Calculated properties

Q: What does DFT-r2SCAN give for TaBeB2 (Pnma)?
A: The density is 9.90 g/cm³, the cohesive energy is 6.56 eV/atom and the states at Fermi level is 0.19 per eV per atom.

Q: What does DFT-PBE give for YSbTe (P4/nmm)?
A: The density is 6.59 g/cm³, the energy above competing phases is -50 meV/atom, the cohesive energy is 4.22 eV/atom and the states at Fermi level is 0.257 per eV per atom.

Q: What does DFT-r2SCAN give for K2Hg3O4 (C2/m)?
A: The density is 6.42 g/cm³, the energy above competing phases is 58 meV/atom and the cohesive energy is 2.39 eV/atom.

Q: What does DFT-r2SCAN give for Ti2V3Si (P6_3/mmc) (spin polarisation off)?
A: The density is 5.30 g/cm³, the cohesive energy is 4.96 eV/atom and the states at Fermi level is 1.095 per eV per atom.

Task: estimate the r2SCAN+rVV10 result for Pb2OsI6 (P2_1/c).
Answer: density 7.38 g/cm³, energy above competing phases 151 meV/atom and cohesive energy 2.95 eV/atom

Task: estimate the r2SCAN+U result for NaV2F5 (Imm2).
Answer: density 2.83 g/cm³ and energy above competing phases 220 meV/atom

Task: estimate the r2SCAN+rVV10 result for Cs2HgSnS4 (Fddd).
Answer: density 4.45 g/cm³, energy above competing phases 56 meV/atom and cohesive energy 3.13 eV/atom

Measurements on ThOS (P4/nmm) find a density of 8.78 g/cm³ (tetragonal).
Q: What does r2SCAN+rVV10 give for ThOS (P4/nmm)?
A: The density is 8.77 g/cm³, the energy above competing phases is -120 meV/atom and the cohesive energy is 7.50 eV/atom.

Task: estimate the r2SCAN+U result for CoVO(PO4) (C2/c).
Answer: density 4.15 g/cm³ and energy above competing phases 1 meV/atom

Q: What does DFT-PBE give for CaLa2Ru2 (P-6m2)?
A: The density is 5.27 g/cm³, the energy above competing phases is 112 meV/atom, the cohesive energy is 4.82 eV/atom and the states at Fermi level is 1.51 per eV per atom.

Q: What does r2SCAN+U give for Rb3Co2O5 (Cm)?
A: The density is 4.20 g/cm³ and the energy above competing phases is 25 meV/atom.

Task: estimate the rev-vdW-DF2 result for P2I2Br2 (P-1).
Answer: density 3.97 g/cm³ and energy above competing phases 2 meV/atom

Q: What does r2SCAN+D4 give for PtSeS (P2_12_12_1)?
A: The density is 7.80 g/cm³.

Q: What does DFT-r2SCAN give for Mg3TaO3F5 (Pmm2)?
A: The density is 4.91 g/cm³, the energy above competing phases is 23 meV/atom and the cohesive energy is 5.72 eV/atom.

Task: estimate the DFT-r2SCAN result for Rb2KScF6 (R3).
Answer: density 3.17 g/cm³, energy above competing phases 35 meV/atom and cohesive energy 4.68 eV/atom

Q: What does DFT-r2SCAN give for GdZrTaB6 (P6_3/mmc)?
A: The density is 8.74 g/cm³, the cohesive energy is 6.88 eV/atom and the states at Fermi level is 0.10 per eV per atom.

Task: estimate the DFT-PBE result for LiNbWO6 (P-42_1m).
Answer: density 6.01 g/cm³, energy above competing phases 19 meV/atom and cohesive energy 6.35 eV/atom

Task: estimate the DFT-r2SCAN result for SrLaTiO4 (P4/nmm).
Answer: density 5.82 g/cm³, energy above competing phases 31 meV/atom, cohesive energy 6.48 eV/atom and states at Fermi level 0.26 per eV per atom

Task: estimate the r2SCAN+U+rVV10 result for La2MnGaO6 (P2_1/c).
Answer: density 6.96 g/cm³ and energy above competing phases 5 meV/atom

Q: What does r2SCAN+U give for BiMnVO5 (P-1)?
A: The density is 5.80 g/cm³ and the energy above competing phases is -33 meV/atom.

Q: What does DFT-r2SCAN give for LiMnCuGe (F-43m)?
A: The density is 6.13 g/cm³ and the cohesive energy is 3.31 eV/atom.

Task: estimate the r2SCAN+rVV10 result for copper(I) tetrathiophosphate (Cu3PS4) (I-42m).
Answer: density 4.28 g/cm³, energy above competing phases 7 meV/atom and cohesive energy 3.90 eV/atom

Task: estimate the DFT-PBEsol result for Cu2CoSn (Fm-3m).
Answer: density 9.50 g/cm³ and states at Fermi level 0.66 per eV per atom

Task: estimate the r2SCAN+U result for BaCaVO4 (P4/nmm).
Answer: density 5.08 g/cm³ and energy above competing phases 81 meV/atom